Simulation summary

r2SCAN+rVV10 run on Cs₂RbBi₂Ta₃O₁₂ (space group Cm) finished: ΔEf = -2.4 eV per atom
r2SCAN run on Ru₃Ga (space group C2) finished: bulk modulus = 265 GPa
r2SCAN run on Y₂N (space group R3̄m) finished: atomic volume = 21 Å³ per atom
r2SCAN run on CoTi₂Ta₂NbO₁₂ (space group Cmm2) finished: largest local moment = 2.52 μB, magnetization = 0.00 T, E(lowest non-FM order) − E(FM) = -3.1 meV per magnetic atom
r2SCAN run on ordered Cu₃Sb₀.₂₅As₀.₇₅ (space group R3c) finished: atomic volume = 14 Å³ per atom
r2SCAN run on AgCO2 (space group P21/c) finished: ΔEf = -0.8 eV per atom [expt.: formation enthalpy -669 kJ/mol for Ag2C2O4]
r2SCAN run on SrRhAs (space group P2₁3) finished: theoretical density = 6.34 g/cm³, energy above the lowest-energy combination of other phases = -48 meV atom⁻¹, atomisation energy per atom = 4.37 eV per atom, DOS at the Fermi level = 0.23 per eV per atom
derived from HSE06, and from the study of doping limits (r2SCAN, against HSE06's band edges) run on Ag₂MgGeO₄ (space group I4̄) finished: energy span from the hole-doping limit to the electron-doping limit = 1.42 eV
DD-r2SCANH with spin-orbit coupling run on LiCu₂PS₄ (space group Pmn2₁) finished: DD-r²SCANH Eg(min. direct) − Eg(fundamental) = 0.08 eV
r2SCAN run on RbNaTlGaF6 (space group F-43m), (110) surface finished: valence band maximum below the vacuum level = 7.1 eV
RPBE run on Ta₁₆Au₃C₈Sb₃(010) (space group Imm2), slab: large finished: H adsorption energy (RPBE) = 0.39 eV
r2SCAN run on Mg₃MnNi₅ (space group P3̄m1) finished: bulk modulus = 122 GPa
RPBE run on Sc₅Hg₂B₈(0001) (space group P3̄m1) finished: DFT-RPBE adsorption energy Ead of molecularly adsorbed O₂ = -0.12 eV
r2SCAN run on PrNi3 (space group R-3m) finished: atomic volume = 15 Å³ per atom
HSE06, with the vacuum from r2SCAN+rVV10 run on GaTi2VO8 (space group Pc), (010) surface finished: HSE06 electron affinity of the most stable surface = 6.12 eV
r2SCAN run on La3InO6 (space group Ia-3) finished: magnetic moment per atom = 0.0 μB per atom
r2SCAN run on NdPbGe (space group Cmcm) finished: theoretical density = 8.71 g/cm³, energy above the lowest-energy combination of other phases = 42 meV atom⁻¹, DOS at the Fermi level = 0.42 per eV per atom
r2SCAN run on Ca₂ZrO₃(101̄0) (space group P6₃/mmc) finished: surface formation energy = 1.1 J m-2
r2SCAN+rVV10 run on LiBiS₂ (space group Cmme), anion: S finished: hydrolysis reaction energy ΔE for H₂S generation = -0.04 eV per H₂O
r2SCAN run on Ba₃SnS₅(101) (space group P4/ncc) finished: surface formation energy = 0.5 J m-2
r2SCAN run on HfP₂S₆ (space group R3) finished: magnetic moment per atom = 0.0 μB per atom
HSE06 run on In₈Ga₇Al₁₆IrO₄₈ (space group P1) finished: calculated band gap Eg = 2.2 eV
r2SCAN run on NiRh₃O₈ (space group Pmmm) finished: atomic volume = 10 Å³ per atom
r2SCAN+U run on FeWO₄ (space group P1̄) finished: theoretical density = 7.45 g/cm³, energy above the lowest-energy combination of other phases = -79 meV atom⁻¹ [expt.: FeWO4 (ferberite, P2/c): density 7.518 g/cm³ (single crystal, X-ray density)]